Sc2MoO6 (P42/mnm); r²SCANh, of the electrons alone, at long wavelengths; birefringence 0.087; refractive index 2.281
AgZnGaTe3 (Cm); r²SCAN's bands fitted to HSE06's (with spin-orbit coupling); band gap of the bands used, in HSE06 with spin-orbit coupling 0.78 eV